First-principles data

At the HSE06 on r²SCAN geometries level, an Al atom inserted into amorphous Si<sub>4</sub>O<sub>5</sub>N<sub>2</sub> (in charge state +3, E<sub>F</sub> = (E<sub>VBM</sub> + E<sub>CBM</sub>)/2, averaged over the most favourable site per cell) (remark: not checked against measurements; a learned potential made the glass) shows a solution energy (against a free Al atom) of 0.67 eV.
At the r²SCAN on r²SCAN+rVV10 geometries level, one He atom in amorphous Al2O3 (at one cell's lowest site, centred 2.5 Å from the nearest atom of the undisturbed glass, closest contact He to O 2.53 Å) (remark: not checked against measurements; a learned potential made the glass) shows a solution energy (from the free gas, negative if bound) of 0.21 eV.
At the DFT-r2SCAN level, an Ag-for-Si substitution in molybdenum silicide (MoSi<sub>2</sub>) in I4/mmm (chemical potentials bounded by the elemental phases or spontaneous vacancy formation, competing compounds not considered) (remark: not checked against measurements; may not be converged with the cell's size) shows a solution energy (Mo-rich, Ag from bulk Ag) of 2.30 eV and a solution energy (Si-rich, Ag from bulk Ag) of 3.01 eV.
At the RPBE on r²SCAN geometries level, interstitial Ru in Zr in P6<sub>3</sub>/mmc (remark: not checked against measurements) shows a solution energy (against bulk Ru) of 0.80 eV.
According to r²SCAN on r²SCAN+rVV10 geometries, one HF molecule in a-Si:H with 10 at.% H (H<sub>12</sub>Si<sub>108</sub> model) (deepest energy well in a single cell, centered 2.64 Å from the closest atom of the undisturbed matrix, with a closest contact of 2.40 Å between H and Si) (remark: not checked against measurements; a learned potential made the glass; for the intact gas, which may also react with the glass) has a solution energy (from the free gas, negative if bound) of -0.21 eV.
At the r²SCAN+rVV10 on rescaled r²SCAN geometries level, the bound F–vacancy pair, with the vacancy on the Si site, in ruthenium silicide (RuSi) in Pm-3m (F coordinated by 8 Ru and 6 Si, vacancy formation energy included, F from HF releasing H<sub>2</sub>, removed Si referenced to elemental Si) (remark: not checked against measurements) shows a solution energy (without zero-point energy) of 2.65 eV and a solution energy (with zero-point energy from r2SCAN) of 2.58 eV.
At the r²SCAN+rVV10 on r²SCAN geometries level, a single In impurity atom in low-density glassy SiO<sub>2</sub> (in charge state +1, E<sub>F</sub> = (E<sub>VBM</sub> + E<sub>CBM</sub>)/2, averaged over the most favourable site per cell) (remark: not checked against measurements; the glass is a bond-switching model) shows a solution energy (against bulk In) of 0.44 eV and a solution energy (against a free In atom) of -2.21 eV.
At the PBEsol on r²SCAN geometries level, an additional Mo atom in organosilicate glass (SiCOH) with a 25% fraction of CH<sub>2</sub> bridging groups (in charge state +2, E<sub>F</sub> = (E<sub>VBM</sub> + E<sub>CBM</sub>)/2, averaged over the most favourable site per cell) (remark: not checked against measurements; the glass is a bond-switching model) shows a solution energy (against bulk Mo) of 7.12 eV and a solution energy (against a free Mo atom) of 0.01 eV.